| compound | theory | remark | activation barrier from the adsorbed reactant [eV] |
|---|---|---|---|
| elementary step BH₂N(C(CH₃)(NCH₃))(CH₃)* → BHN(C(CH₃)(NCH₃))(CH₃)* + H* on the (101̄5) surface of ruthenium | r²SCAN+rVV10//rev-vdW-DF2 | the same calculation in rev-vdW-DF2 missed its lab check; a lower, chelated state may have been missed | 0.13 |